Calculated properties

[r2SCAN] hafnium zirconium nitride Hf3Zr2N5 (No. 166), neutral nitrogen-site vacancy (site 1 of 3), 30-atom cell, chemical potentials of the pure elements: defect formation enthalpy ΔH_f = 3.6 eV
[PET-OMat-S+D3(BJ) (machine-learned potential)] Al2SeS (No. 187), neutral native sulfur interstitial, 32-atom supercell, +1.5% in-plane biaxial strain, (0001)-oriented in the ordered crystal's frame, pure-element reservoirs: defect formation enthalpy ΔH_f = -1.1 eV